## WSi2 (I4/mmm), nitrogen atoms inserted at random interstitial positions, 3.2 defects per 100 lattice sites
DFT (PBEsol) results
mass density: 9.79 g/cm³
volume change relative to the perfect crystal with the same number of lattice sites (uncertainty at least 0.5 percentage points): 2.2 %